Within r2SCAN+rVV10, one antimony atom on an unsupported 1T-HfS2 monolayer with two sulfur vacancies, one on each side, at the closest possible distance (remark: not checked against measurements; may not be converged; leaving the opening costs more) is found to have a through-sheet diffusion barrier from where the atom lands of 2.47 eV.
the CsCl-type RuSi(110)/3.3 O atoms per nm²/CsCl-type RuSi(110) junction (stack order bottom → top, close-packed rows ∥) was studied in r²SCAN (remark: an idealized interface; a lower structure may exist), where its mean Bader partial charge of O in the interlayer equals -1.60 e, its shortest O–Si interatomic distance equals 1.72 Å and its shortest O–Ru interatomic distance equals 2.30 Å.
Within HSE06 on r2SCAN geometries, an O atom (bonded to 4 In; 4.00 Å from the defect) at interstitial H (charge +1; as a hydroxyl; nearest metals In at 2.6 Å, In at 2.6 Å, Ga at 2.8 Å, In at 2.8 Å and In at 3.2 Å) in amorphous In-Ga-O with In:Ga = 3:1 (remark: such values missed their lab check; a learned potential made the glass; includes a lasting rearrangement of the glass) is found to have a ¹⁷O C_Q of 3.08 MHz.
Ruthenium replacing silicon in zinc-blende Ge0.5Si0.5 (ordered structure, neutral charge state) was studied in HSE06 (partly with r2SCAN force constants) + T-matrix and Boltzmann transport (remark: the same calculation in r2SCAN missed its lab check; from a small supercell, whose images affect the defect strongly; the real, disordered material conducts heat much less well), where its lattice contribution to the thermal conductivity at room temperature with 1 × 10¹⁷ defects per cm³ equals 132 W m⁻¹ K⁻¹, its lattice thermal conductivity (LTC) with 1 × 10^18 defects/cm^3 at room temperature equals 127 W m⁻¹ K⁻¹, its κ_L at room temperature with 1 × 10¹⁹ defects/cm³ equals 102 W m⁻¹ K⁻¹, its lattice thermal conductivity at room temperature for a defect concentration of 1 × 10²⁰ cm⁻³ equals 55.6 W m⁻¹ K⁻¹ and its phonon thermal conductivity at room temperature and a defect density of 1 × 10²¹ cm⁻³ equals 21.6 W m⁻¹ K⁻¹.
Within r2SCAN+rVV10 + harmonic transition-state theory on rescaled rev-vdW-DF2 geometries and vibrations, out-diffusion of C at the tetragonal WSi2(112) surface with Si termination (carbon at 1.2 atoms/nm², resurfacing from the most favorable site at most 2.15 Å deep to the most favorable surface site) (remark: not checked against measurements; a lower route may have been missed) is found to have a base-10 logarithm of the rate constant in s⁻¹ at 200 °C of 9.1, a base-10 logarithm of the rate constant in s⁻¹ at 300 °C of 9.8 and a base-10 logarithm of the rate constant in s⁻¹ at 400 °C of 10.3.
Al/Ir-terminated IrAl(110) with adsorbed AlH3 was studied in RPBE//rev-vdW-DF2 (remark: the same calculation in rev-vdW-DF2 missed its lab check; a bond is so stretched that an adsorbate may be little more than its pieces), where its adsorption energy (negative values indicate binding) equals -3.27 eV and its E_form (ref. Al(s), H2(g)) equals -1.97 eV.
the gas-phase dissociation FeCl2(CO)2⁻ → FeCl(CO)2 + Cl⁻ was studied in ωB97M-V//ωB97X-D3(BJ) (remark: not checked against measurements; a ground state's spin is unsure), where its ΔE_diss(0 K) equals 2.25 eV.
Mn on Ag's site at the intrinsic stacking fault on (111) in Ag (Fm-3m) was studied in PBEsol on r2SCAN geometries (remark: not checked against measurements), where its E_seg at the site nearest the fault plane, negative for binding equals 0.009 eV.
the reaction [Ta(O2)(OH)4(H2O)]⁻(aq) ⇌ [Ta(O2)(OH)5]²⁻(aq) + H⁺(aq) (ligand, in any protonation state: peroxide) was studied in PBE0-D3(BJ)/SMD//B3LYP-D4 with 12 explicit outer waters (remark: the same calculation in ωB97M-V/SMD missed its lab check; the method's mean absolute error on like measurements is 2.2 log units), where its dissociation constant (pKa, 25 °C) equals 5.1.
Within HSE06//r2SCAN+rVV10, initially bare α-Al2O3(0001), after replacing 0.7 O per nm² by 2 Cl each (1.37 nm² cell) is found to have a valence band edge of the slab, referenced to the vacuum level of -8.04 eV and an E_LUMO − E_vac of the slab of -2.47 eV.
V on C's site in C (Fd-3m) (charge -1, 2 unpaired electrons, no free-carrier scattering) was studied in r2SCAN + T-matrix and Boltzmann transport (remark: this method missed its lab check on dopants that give free carriers; leaves out scattering by the defect's spin or reorientation; rough, as it's largely extrapolated to long waves), where its phonon thermal conductivity at room temperature and a defect density of 1 × 10²¹ cm⁻³ equals 167 W m⁻¹ K⁻¹.
Within r2SCAN+rVV10, monolayer NbOBr2 in the NbOI2 structure (at +2% biaxial strain, uniform polarization reversal at fixed lattice, at the transition state) (remark: not checked against measurements) is found to have a shortest Nb–O bond length for 6-coordinate Nb of 1.80 Å, a longest Nb–O bond distance at the 6-coordinate Nb site of 2.15 Å, a shortest Nb–Br bond length for 6-coordinate Nb of 2.59 Å and a longest Nb–Br bond distance at the 6-coordinate Nb site of 2.69 Å.
gaseous IrO2Cl (name: chlorodioxoiridium) was studied in ωB97X-D3(BJ), where its center-to-ligand Ir-O separation equals 1.665 Å, its r(Ir-Cl) equals 2.214 Å, its Cl–Ir–O angle equals 111 deg and its O–Ir–O angle equals 139 deg.
PH3 surface species on a NiSi2(111) slab with silicon termination was studied in detailed balance with unit sticking on optB88-vdW//rev-vdW-DF2 (remark: the same calculation in rev-vdW-DF2 missed its lab check on binding energies), where its log₁₀ of the desorption rate coefficient in s⁻¹ at 200 °C equals 12.1, its log₁₀ of the desorption rate coefficient in s⁻¹ at 300 °C equals 12.6 and its log₁₀ of the desorption rate coefficient in s⁻¹ at 400 °C equals 12.9.
substitutional N2 on the Te site in a freestanding 2H-MoTe2 monolayer was studied in dielectric-dependent range-separated hybrid r2SCAN (remark: such values missed their lab check), where its (1+/0) thermodynamic transition level above the valence band edge equals 0.65 eV, its (1+/0) thermodynamic transition level below the conduction band edge equals 1.25 eV, its vacuum-referenced (+1/0) charge transition level equals -4.75 eV, its (0/1-) thermodynamic transition level above the valence band edge equals 1.32 eV, its (0/1-) thermodynamic transition level below the conduction band edge equals 0.59 eV and its vacuum-referenced (0/-1) charge transition level equals -4.08 eV.
Within HSE06, rhenium replacing gallium in IGZO (InGaZnO4) (No. 10) (cation-ordered structure, lowest-energy configuration for each charge state) (remark: the supercell may bias an open shell's anisotropy; it may have changed its form; not checked against measurements) is found to have a (+4/+3) charge transition level above the VBM at +1.5% hydrostatic volume change of 0.714 eV.
An O atom (bonded to 3 Ga at 1.86 to 1.87 Å) in amorphous Ga-Zn oxide (Ga:Zn = 5:1) (defect-free, quenched sample 1) was studied in LAK on r2SCAN geometries (remark: such values missed their lab check; a learned potential made the glass), where its ¹⁷O C_Q equals 5.51 MHz.
Within LDA on r2SCAN+rVV10 geometries, the Al(111)/wz-Al0.67Sc0.33N(0001)/Al(111) heterostructure under short-circuit conditions (8 cation planes thick, ordered alloy with zigzag chains of the rarer cation, fcc Al strained to fit the film, abrupt single-domain model, with 1/3 N removed and 1/3 O added for each outermost cation at its top interface, polarized away from the top interface) (remark: the same calculation in HSE06 missed its lab check) is found to have an E_C − E_F at the interface that the polarisation points away from of 0.56 eV, a φ_Bn at the interface where P points from the film into the electrode of 0.79 eV, a hole barrier height for polarization directed away from the interface of 2.23 eV and a hole barrier height for polarization directed toward the interface of 2.01 eV.
the dissociation step *Zn(C2H5)2 → *Zn(C2H5) + *C2H5 on Cl/Rh(111) with 6.0 Cl atoms per nm² already on the surface (surface cell area 1.01 nm²) was studied in rev-vdW-DF2, where its TS Zn···C distance (bond cleavage) equals 2.09 Å, its abs(ν_imag) at the TS, rigid slab equals 229 cm^-1, its net QTAIM charge on the adsorbate in the transition state equals 0.36 e and its ΔZPE‡ (forward) equals -0.03 eV.
Within PBEsol, a single Ru adatom at a B step (with a triangular microfacet) of Ir(111) (remark: functionals disagree on its spin) is found to have an adsorption energy difference between the foot of the step and the terrace (step minus terrace, negative if the step is favored) of -1.080 eV.
Within r²SCAN, a Ga atom (bonded to 4 O; 2.80 Å from the defect) at interstitial H (charge +1; as a hydroxyl; nearest metals Zn at 2.3 Å, Ga at 2.4 Å, Ga at 2.8 Å, Zn at 3.0 Å and Zn at 3.1 Å) in amorphous Ga-Zn-O with Ga:Zn = 1:2 (remark: not checked against measurements; a learned potential made the glass; includes a lasting rearrangement of the glass; without the cell's charged background, about 0.2 eV higher per unit of positive charge; with the core hole its sign may differ) is found to have an initial-state ΔBE(Ga 1s) vs. the Ga mean in the defect-free film of -0.26 eV and a Ga 1s BE shift (initial state only, same atom, defective minus pristine) of 0.09 eV.
the attack of HCl(aq) that breaks the Si–N bond of Si(NH2)3-NHSiH3 (a cluster representing silicon nitride) (associative route in 1 M pre-associated etchant with 3 extra explicit solvent waters) was studied in PBE0-D3(BJ)/SMD//B3LYP-D4 (remark: this method missed its lab check; the change with temperature is unreliable; probably overstates the barrier, as another protonated group would leave first; ωB97M-V's Si-N barriers are far below those from measured etch rates), where its log10 of the per-bond transition state theory rate in s⁻¹ at 80 °C with 1 M preformed etchant complex equals -6.4.
the gas-phase reaction VCl3(hmds) → VCl3 + hmds (hmds: bis(trimethylsilyl)amido) was studied in ωB97M-V//PBE0-D3(BJ) (remark: not checked against measurements), where its bond dissociation energy at 298 K (as an enthalpy) equals 293.9 kJ/mol, its free energy change ΔG for the reaction at 298 K, 1 bar equals 229 kJ/mol, its free energy change ΔG for the reaction at 500 K, 1 bar equals 184 kJ/mol and its free energy change ΔG for the reaction at 700 K, 1 bar equals 141 kJ/mol.
Within r2SCAN+rVV10, interstitial Mo in wurtzite CdS (P63mc) is found to have a Bader charge on Mo for defect charge state q = +3 of 1.41 e, a Bader charge on Mo for defect charge state q = +1 of 0.74 e and a Bader charge on Mo for defect charge state q = 0 of 0.88 e.